Calculated properties

We ran r2SCAN+rVV10 with HSE06 band edges on cubic MgSe(100) on top of monoclinic Y2Si2O7(110) and found that its valence offset (film less substrate) is 2.79 eV and its conduction offset (film less substrate) is -1.29 eV.
We ran r2SCAN+rVV10 with HSE06 band edges on trigonal MgCl2(0001) on top of tetragonal HfO2(101) and found that its valence offset (film less substrate) is -1.25 eV and its conduction offset (film less substrate) is -0.552 eV.
When trigonal BaMg2Sb2(10-11) on top of orthorhombic InI(010) is calculated with r2SCAN+rVV10 with HSE06 band edges, the valence offset (film less substrate) is 0.429 eV and the conduction offset (film less substrate) is 0.179 eV.
When cubic MgSe(100) on top of cubic InP(110), lattice match 2 is calculated with r2SCAN+rVV10 with HSE06 band edges, the valence offset (film less substrate) is -0.701 eV and the conduction offset (film less substrate) is 0.454 eV.
We ran r2SCAN+rVV10 with HSE06 band edges on orthorhombic Ag2GeS3(110) on top of tetragonal SnO2(110), lattice match 2 and found that its valence offset (film less substrate) is 2.62 eV and its conduction offset (film less substrate) is 1.39 eV.
When cubic NaBr(100) on top of orthorhombic Sr3Sn2O7(100) is calculated with r2SCAN+rVV10 with HSE06 band edges, the valence offset (film less substrate) is 0.104 eV and the conduction offset (film less substrate) is 1.31 eV.
When Cm ScAl3N4(010) [wurtzite (11-20)] on Pca21 ZrO2(210) is calculated with r2SCAN+rVV10 with HSE06 band edges, the valence offset (film less substrate) is 1.49 eV and the conduction offset (film less substrate) is 1.03 eV.
We ran r2SCAN+rVV10 with HSE06 band edges on hexagonal MoS2(0001) on top of cubic Cu3VS4(110) and found that its valence offset (film less substrate) is -0.454 eV and its conduction offset (film less substrate) is -1.01 eV.